First-principles data

With HSE06 on r²SCAN geometries, we obtain for an O atom (bonded to 3 In; 3.93 Å from the defect) at an O vacancy holding one H (charge +1; as H on metal; the missing O was bonded to 1 In, 1 Ga and 2 Zn; nearest metals Zn at 1.9 Å, Zn at 2.0 Å, Ga at 2.9 Å, Ga at 3.0 Å and In at 3.7 Å) in amorphous In-Ga-Zn oxide (In:Ga:Zn = 4:2:3) (remark: such values missed their lab check; a learned potential made the glass; includes a lasting rearrangement of the glass) a quadrupole coupling C_Q of ¹⁷O of 6.35 MHz.